* bare Ru(0001), reaction Ti(NMe2)4 → Ti(NMe2)3* + NMe2* (Ti(NMe2)4 = tetrakis(dimethylamido)titanium) at a full inhibitor layer of acetylacetone (enol) (bound by Hacac → C5H7O2* + ½ H2; 2.5 per nm²), less one molecule per cell,, 1.57 nm² cell: rev-vdW-DF2//r2SCAN+rVV10 (remark: not checked against measurements; a product has no bond to the surface, and might desorb; the inhibitors move aside, over an unknown barrier) reaction energy (from the separated reactants to the adsorbed products) 0.62 eV
* elementary step NH3* + Br* → NH2* + HBr* on Mo(321): optB88-vdW//rev-vdW-DF2 (remark: not checked against measurements) reaction energy (each species adsorbed separately) 1.45 eV